DFT results

formula, system, method, remark, result
substitutional Cl on the Se site in freestanding 2H-WSe₂ monolayer, -, DFT-HSE06, "such sites, shapes and spins missed their lab check", "net spin moment (charge -1) 0.0 μB; distance from the Cl atom to its nearest neighbour, W (charge -1) 2.56 Å; Bader charge of the Cl atom (charge -1) -0.58 e"
a-ZrO₂/a-Al₂O₃ interface with a nearby oxygen vacancy, "mixed Al/Zr coordination (2 Al, 1 Zr), 1.1 Å inside a-Al₂O₃ from interface 2", DFT-HSE06, one site in one model, "net spin moment (charge state +1) 1 μB; shortest distance across the vacancy, Al-Al (charge state +1) 2.71 Å; largest Hirshfeld spin of one atom, on Al (charge state +1) 0.22 μB"
H_i point defect near the interface of a-SiO₂ on a-InGaZnO₄, "depth of 1.9 Å in amorphous InGaZnO₄ from interface 2, 1 O neighbor(s) in charge state +1, 1 Zn neighbor(s) in charge state -1", DFT-HSE06, one site in one model, "net spin moment (charge state +1) 0.00 μB; length of the H atom's shortest bond, to O (charge state +1) 0.992 Å; intrinsic atomic orbital (IAO) charge of the H atom (charge state +1) 0.37 e"
missing O atom near the interface of a GeO₂ film on Ge(001), "z = 3.5 Å into a-GeO₂ (z = 0 at interface 2), bonding neighbors: 2 Ge", DFT-HSE06, one site in one model, "net spin moment (charge state -1) 1 μB; shortest distance across the vacancy, Ge-Ge (charge state -1) 3.25 Å; largest Hirshfeld spin of one atom, on Ge (charge state -1) 0.30 μB"
"near-interfacial V_O defect with one H atom added, a-HfO₂ on a-InGa₃Zn₂O₈", 1.4 angstroms inside the InGa₃Zn₂O₈ (amorphous) from interface 1, DFT-HSE06, one site in one model; the passivant doesn't stay bonded at the defect, "net spin moment (charge state +2) 1 μB; length of the H atom's shortest bond, to O (charge state +2) 0.965 Å; intrinsic atomic orbital (IAO) charge of the H atom (charge state +2) 0.38 e; largest Hirshfeld spin of one atom, on Ga (charge state +2) 0.30 μB"
Zn on Sn's site in free-standing monolayer SnS (puckered), -, DFT-HSE06, "such sites, shapes and spins missed their lab check", "net spin moment (charge -2) 0.0 μB; distance from the Zn atom to its nearest neighbour, S (charge -2) 2.31 Å; Bader charge of the Zn atom (charge -2) 0.95 e"
substitutional La on the W site in freestanding 2H-WS₂ monolayer, -, DFT-HSE06, "the spin is unsure; such sites, shapes and spins missed their lab check", net spin moment (charge +1) 2 μB; net spin moment (charge 0) 1 μB
interstitial H near the interface of SiO₂ on the polar faces of 4H-SiC, "7.0 Å into the 4H-SiC from interface 2, the C face, (000-1), of 4H-SiC against SiO2, bonded to 1 C + 1 Si at charge +1, bonded to 4 Si at charge -1", DFT-HSE06, one site in one model, "net spin moment (charge state 0) 1 μB; intrinsic atomic orbital (IAO) charge of the H atom (charge state 0) -0.01 e; largest Hirshfeld spin of one atom, on H (charge state 0) 0.23 μB"
nitrogen vacancy (V_N) in the vicinity of the Al₂O₃/GaN(0001) interface, "6.2 Å deep in GaN from interface 2, the N-polar (000-1) face of GaN in contact with Al₂O₃, 4-fold Ga coordinated", DFT-HSE06, one site in one model, "net spin moment (charge state +2) 1 μB; shortest distance across the vacancy, Ga-Ga (charge state +2) 3.51 Å; largest Hirshfeld spin of one atom, on Ga (charge state +2) 0.15 μB"
a-Al₂O₃/a-Si₃N₄ interface with a nearby nitrogen vacancy, "mixed Al/Si coordination (2 Al, 2 Si), 0.2 Å inside a-Si₃N₄ from interface 2", DFT-HSE06, one site in one model, "net spin moment (charge state +1) 0.00 μB; shortest distance across the vacancy, Si-Al (charge state +1) 2.51 Å"
substitutional N at one Te site next to a vacant Te site in the same Te plane of freestanding single-layer 2H-MoTe₂, -, DFT-HSE06, "may be a broken-symmetry spin state; such sites, shapes and spins missed their lab check", net spin moment (charge -2) 1 μB
one excess Na atom in amorphous Si-rich silicon nitride (SiN) hydrogenated to 13 at.% H, "net charge 0, mean of the cells", DFT-r2SCAN, the glass is a bond-switching model; charge or spin leaves the guest in some cells, net spin moment (at the transition state of migration) 1 μB; distance from Na to its nearest atom (at the transition state of migration) 2.07 Å; strain energy of the glass (at the transition state of migration) 2.82 eV